Simulation summary

When Ca2Rh6B (space group Fm-3m) is calculated with r2SCAN, the lattice constant a is 8.137 angstrom.
We ran r2SCAN on Ag substituting for Ta in Ba2LaTaO6 (space group C2/m) (1 in 4) and found that its lattice constant a is 10.51 angstrom, its unit-cell parameter b is 6.080 angstrom, its lattice constant c is 6.152 angstrom, its average distance from the dopant site to its 6 nearest neighbors is 2.017 angstrom and its relative change in mean atomic volume is -0.690 %.
When La6Ge3I5 (space group P-1) is calculated with r2SCAN, the lattice constant a is 4.464 angstrom, the unit-cell parameter b is 10.03 angstrom and the lattice constant c is 12.16 angstrom.
When La6Te3SeS2 (space group #12) is calculated with r2SCAN, the lattice constant a is 7.562 angstrom, the unit-cell parameter b is 13.11 angstrom, the lattice constant c is 7.732 angstrom, the ρ_calc is 6.232 g/cm³, the mean distance to the closest neighbouring atom is 3.021 angstrom and the conventional-cell β is 109.0 °.
When Ca8Pt5Au (space group #82) is calculated with r2SCAN, the lattice constant a is 8.780 angstrom and the lattice constant c is 8.762 angstrom.
When a tellurium substitutional on sulfur (site 2 of 2) in Y8C3NS4 (space group #166) (site fraction 1/8) is calculated with r2SCAN, the lattice constant a is 7.435 angstrom, the lattice constant c is 19.16 angstrom, the average distance from the dopant site to its 6 nearest neighbors is 2.937 angstrom and the relative change in mean atomic volume is 2.413 %.
When In5As2Sb3 (space group R-3m) is calculated with PBEsol, the lattice constant a is 4.094 angstrom, the lattice constant c is 52.65 angstrom, the ρ_calc is 7.099 g/cm³, the mean distance to the closest neighbouring atom is 2.899 angstrom and the smallest interatomic separation is 2.828 angstrom.
We ran r2SCAN on Pd8AgZn2 (space group C2/m) and found that its lattice constant a is 13.78 angstrom, its unit-cell parameter b is 3.961 angstrom and its lattice constant c is 6.299 angstrom.